Simulation summary

[hybrid DFT (HSE06)] Pt4RuLa7 (space group Cm, #8), nickel atom occupying a platinum lattice site (site 4 of 4), 1 of 12 replaced: density of states within about 0.4 eV of the Fermi energy = 0.605 states/eV per atom
[hybrid DFT (HSE06)] Ga9Cu2Sc3 (space group C2/m, #12), zirconium atom occupying a scandium lattice site (next to 2 Cu and 10 Ga), 1 of 6 replaced (remark: doubtful: it includes the strain energy of another functional's geometry): substitutional energy = 0.26 eV
[DFT (PBEsol)] (010) Tl5F3Br2 surface (space group C2/m, #12), slab thickness = 6.4 Å: surface energy = 0.15 J/m2
[hybrid DFT (HSE06)] (010) LaSrO4 surface (space group Cm, #8), slab thickness = 6.1 Å: workfunction = 4.71 eV
[HISS+SOC] (11-20) K6O2Se surface (space group P-31m, #162), slab thickness = 13.8 Å: E_vac − E_VBM = 3.08 eV
[DFT (PBEsol)] (111) SnIn3 surface (space group Pm-3m, #221), slab thickness = 5.4 Å (remark: doubtful): workfunction = 4.09 eV
[r²SCAN+D3(BJ)] (100) CuMoTi surface (space group P4/nmm, #129), slab thickness = 4.7 Å: surface energy = 3.15 J/m2
[DD-PBE0] ZnCd5S5Se (space group Cm, #8), arsenic atom occupying a sulfur lattice site (site 1 of 5), 10% As doping: calculated highest occupied to lowest unoccupied eigenvalue gap = 0.000 eV
[AM05] zinc silicate-II, ruthenium atom occupying a zinc lattice site, 1 of 16 replaced (remark: doubtful: a missing or small moment may come from starting with too little spin, or none): total spin magnetic moment of the cell = 2 μ_B, highest spin magnetic moment among all atomic sites = 1.540 μ_B
[PET-MAD-S 1.6 (machine-learned potential)] ordered SrCuSi0.75Ge1.25 (space group Cm, #8) (remark: doubtful: this method may have relaxed the cell to another structure than the given one): ΔE_mix vs. Cmcm SrCuSi2 and Cmcm SrCuGe2 = 8.444 meV per atom
[PET-MAD-S 1.6 (machine-learned potential)] (110) GaLaSe2 surface (space group Cmcm, #63), slab thickness = 8.2 Å: surface energy = 0.54 J/m2
[PET-MAD-S 1.6 (machine-learned potential)] Cd3PbSe4 (space group Cm, #8): K0 = 31 GPa